Computed values

DFT (r2SCAN) gives an In atom (bonded to 5 O at 2.06 to 2.19 Å) in amorphous In-Ga-Zn-O (In:Ga:Zn = 10:1:1) (sample 6, generated by quenching, no defect introduced) (remark: such values missed their lab check, which had only other elements; a learned potential made the glass; the sign means little, as η is near 1) a quadrupole coupling C_Q of ¹¹⁵In of 130 MHz and a field-gradient asymmetry η of 0.97.

DFT (r2SCAN) predicts that an In atom (bonded to 5 O at 2.01 to 2.21 Å) in amorphous In-Ga-Zn oxide (In:Ga:Zn = 3:1:1) (defect-free, quenched sample 6) (remark: such values missed their lab check, which had only other elements; a learned potential made the glass; the sign means little, as η is near 1) has a quadrupole coupling C_Q of ¹¹⁵In of 243 MHz and a field-gradient asymmetry η of 0.97.